Calculated properties

Crystal; System; Theory; Vertical rise Δz of W at 159.03 fs [Å]; Vertical rise Δz of W at 207.03 fs [Å]; Vertical rise Δz of W at 261.03 fs [Å]
bare (110) face of W; recoil ejection of W from the surface, kick along the outward normal to the W atom, which has 10 W-W bonds to the surface and is outermost, 0.85 nm² cell at 0 K, one trajectory after a recoil of 11.18 eV; r²SCAN molecular dynamics; 3.51; 4.03; 4.54